Calculations on the (11-20) facet of magnesium zinc oxide MgZnO2 (space group P3m1, #156) (6.5 Å film) with PBEsol yield a mean distance to the closest neighbouring atom of 1.909 angstrom, a slab thickness between the outermost nuclei of 4.999 angstrom and a minimum atomic pair distance r_min of 1.870 angstrom.
Calculations on a sheet of WSeTe (space group P-3m1) (4 layers) with rev-vdW-DF2 yield a mean distance to the closest neighbouring atom of 2.616 angstrom, a vertical distance between the top and bottom atoms of 23.83 angstrom and an average interlayer spacing of 6.745 angstrom.
Calculations on a (110) slab of lead tin telluride PbSnTe2 (about 10 Å thick ({100} on the underlying cubic axes), with Cd for the outermost Sn) with PBEsol yield a mean distance to the closest neighbouring atom of 3.081 angstrom, a vertical distance between the top and bottom atoms of 6.447 angstrom and a shortest interatomic distance between a substituted site and the remainder of the film of 2.912 angstrom.
With PBEsol, we obtain for a (11-20) slab of NiAs (nickel arsenide) (about 7 Å thick, with Fe for the outermost Ni) a mean distance to the closest neighbouring atom of 2.347 angstrom, a vertical distance between the top and bottom atoms of 5.640 angstrom and a shortest interatomic distance between a substituted site and the remainder of the film of 2.314 angstrom.
With PBE, we obtain for a two-dimensional (2D) nanosheet of Sn3GeS4 a mean distance to the closest neighbouring atom of 2.521 angstrom, a vertical distance between the top and bottom atoms of 2.882 angstrom, an a-axis length of 8.059 angstrom, a lattice constant b of 8.523 angstrom, a mean separation ⟨d⟩ between germanium and its 3 closest neighbors of 2.467 angstrom and a mean separation ⟨d⟩ between tin and its 3 closest neighbors of 2.708 angstrom.
Calculations on the (110) facet of cobalt nickel boride CoNiB2 (space group Amm2, #38) (6.2 Å film) with PBEsol yield a mean distance to the closest neighbouring atom of 1.913 angstrom, a slab thickness between the outermost nuclei of 5.021 angstrom and a minimum atomic pair distance r_min of 1.777 angstrom.
With PBE, we obtain for the (110) facet of scandium tantalum gallium arsenide Sc2Ta2GaAs (space group F222, #22) (9.1 Å film) a mean distance to the closest neighbouring atom of 2.744 angstrom, a slab thickness between the outermost nuclei of 8.046 angstrom and a minimum atomic pair distance r_min of 2.691 angstrom.
With PBE, we obtain for the (110) facet of intermetallic TiCoCu2 (space group Pmmm, #47) (8.7 Å film) (remark: doubtful) a mean distance to the closest neighbouring atom of 2.413 angstrom, a slab thickness between the outermost nuclei of 6.831 angstrom and a minimum atomic pair distance r_min of 2.369 angstrom.
Calculations on the (11-20) surface of NbMoN2 (space group P-6m2) (7.2 Å film) with PBEsol yield a mean distance to the closest neighbouring atom of 2.095 angstrom, a slab thickness between the outermost nuclei of 5.690 angstrom and a minimum atomic pair distance r_min of 2.003 angstrom.
With PBEsol, we obtain for the (010) facet of manganese cobalt phosphide MnCoP (space group Pnma, #62) (3.4 Å film) a mean distance to the closest neighbouring atom of 2.249 angstrom, a slab thickness between the outermost nuclei of 2.002 angstrom and a minimum atomic pair distance r_min of 2.201 angstrom.
Calculations on the (11-20) facet of sodium tin arsenide NaSn2As2 (space group R-3m, #166) (8.1 Å film) with PBE yield a mean distance to the closest neighbouring atom of 2.745 angstrom, a slab thickness between the outermost nuclei of 6.560 angstrom and a minimum atomic pair distance r_min of 2.646 angstrom.
With PBEsol, we obtain for the (11-20) facet of GaBSb2 (space group R3m, #160) (6.0 Å film) a mean distance to the closest neighbouring atom of 2.237 angstrom, a slab thickness between the outermost nuclei of 4.723 angstrom and a minimum atomic pair distance r_min of 1.729 angstrom.
Calculations on the (110) facet of monoclinic indium germanate (15.9 Å film) with PBE yield a mean distance to the closest neighbouring atom of 1.843 angstrom, a slab thickness between the outermost nuclei of 15.27 angstrom and a minimum atomic pair distance r_min of 1.738 angstrom.
Calculations on the (001) facet of intermetallic Ca2Ag7 (space group Cmcm, #63) (7.1 Å film) with PBE yield a mean distance to the closest neighbouring atom of 2.938 angstrom, a slab thickness between the outermost nuclei of 4.917 angstrom and a minimum atomic pair distance r_min of 2.766 angstrom.
With PBE, we obtain for the (11-20) facet of mercury zinc sulfide Hg4ZnS5 (space group R3m, #160) (6.2 Å film) a mean distance to the closest neighbouring atom of 2.450 angstrom, a slab thickness between the outermost nuclei of 4.551 angstrom and a minimum atomic pair distance r_min of 2.278 angstrom.
With PBE, we obtain for the (10-11) surface of Sb3In2 (space group P-3m1) (10.7 Å film) a mean distance to the closest neighbouring atom of 2.991 angstrom, a slab thickness between the outermost nuclei of 9.414 angstrom and a minimum atomic pair distance r_min of 2.880 angstrom.